We ran rev-vdW-DF2//r2SCAN+rVV10 on the etch step (*N)3SiF + HCl(g) → (*N)2SiClF + *NH (HCl breaking the Si-N back bond) on non-crystalline Si₃N₄ with surface concentrations [NH₂] = 4.3 nm⁻² and [NH] = 4.3 nm⁻² (at the silicon atom that originally has one 1.60 Å Si-F bond and 1.73, 1.76 and 1.78 Å Si-N bonds, losing the 1.73 Å bond, 1.16 nm² per cell) (remark: r2SCAN+rVV10 missed its lab check on barriers; a higher saddle may lie on the way; a lower path may exist; a proton is already shared or passed in the adsorbed state; its edge-sharing tetrahedra may be unusually reactive; one patch of a glass that a learned potential made; one site of one small amorphous model; the surface is metastable, as it has a lower form) and found that its ΔE‡ relative to the adsorbed reactants is 1.53 eV.